DFT results

Q: What does r²SCAN+rVV10 give for BaAuC6 (space group Pmm2)?
A: The volume is 14.0 Å³ per atom.

Q: What does r²SCAN give for NaSrTeF (space group P4/nmm)?
A: The bulk modulus is 39 GPa.